Computed values

amorphous Ta2O5 with 4.7 OH per nm², reaction O-[C4H12NSi]* + Hf(NMe2)4 → O-Hf(NMe2)3* + [C4H12NSi]NMe2 (Hf(NMe2)4 = tetrakis(dimethylamido)hafnium) at a full inhibitor layer of bis(dimethylamino)dimethylsilane (bound by SiMe2(NMe2)2 + H* → SiC4H12N* + C2H7N; 3.1 per nm²), less one molecule per cell,, 1.27 nm² cell / optB88-vdW//r2SCAN+rVV10 (remark: not checked against measurements; from a constrained structure, not a true saddle; one patch of a glass that a learned potential made; other bonds change too; the slab has a lower form; the true top may be higher) / transition-state energy relative to the separated reactants 0.32 eV / activation barrier from the adsorbed state 1.44 eV
Si dangling bond back-bonded to two O atoms and one Si atom near the SiO<sub>2</sub>/Si<sub>0.75</sub>Ge<sub>0.25</sub>(110) interface (Si<sub>0.75</sub>Ge<sub>0.25</sub> strained to Si), 1.4 Å into the amorphous SiO2 from interface 1, total charge 0, reaction: Si-H + H2O → Si-OH + H2 / DFT-r2SCAN (remark: one path at one site in one model; not checked against measurements) / E<sub>rel</sub> of the initial state (ref. charge-neutral passivated site alone and free H<sub>2</sub>O) -0.42 eV / transition-state energy E<sub>TS</sub> referenced to the isolated neutral passivated dangling bond and H<sub>2</sub>O(g) 1.23 eV